Calculations on InAl₂Fe₃Co₆ (Immm) (-1.5% uniaxial strain along [100]) with DFT (PBEsol) yield a lattice constant a of 3.969 Å, a lattice constant b of 5.810 Å, a lattice constant c of 12.08 Å, a density of 8.223 g/cm³, a mean distance to the nearest neighbour of 2.418 Å and a shortest distance from In to its first shell of neighbours of 2.522 Å.

Calculations on Cs2NaSmCl6 (Fm-3m) (at 4 GPa) with MACE-MPA-0 (machine-learned potential) yield a volume of 28.7 Å³ per atom.

With DFT (PBEsol), we obtain for FeRe₃ (P6₃/mmc) a density of 18.96 g/cm³, a mean distance to the nearest neighbour of 2.649 Å, a lattice constant a of 5.367 Å, a lattice constant c of 4.314 Å and a mean distance from the Re site to its 12 nearest neighbours of 2.671 Å.

Calculations on TmKO₂ (R3̄m) with MACE-MPA-0 (machine-learned potential) yield a volume of 15.9 Å³ per atom.